First-principles data

| compound | symmetry | case | theory | result |
|---|---|---|---|---|
| YSc2N3 | C2/m | -0.75% uniaxial strain along [010] | PET-OMat-S (machine-learned potential) | energy relative to the unstrained cell 0.738 meV/atom; uniaxial stress, positive in tension -2.473 GPa |
| TiTa₂NbCo₈ | No. 160 | uniaxial [0001] strain of +1.6%, laterally clamped | MACE-MPA-0 (machine-learned potential) | energy relative to the unstrained cell 3.233 meV/atom; uniaxial stress, positive in tension 5.008 GPa |
| InAlO3 | Imma | +2% biaxial strain in the (010) plane, other dimensions held | CHGNet 0.3.0+D3(BJ) (machine-learned potential) | energy relative to the unstrained cell 11.43 meV/atom; mean in-plane stress, positive in tension 8.645 GPa |
| antimony tritelluride | - | sheet, uniaxially strained by +1.6% along a shortest lattice vector | PBE | energy relative to the unstrained cell 1.351 meV/atom; uniaxial stress, positive in tension 0.856 N/m |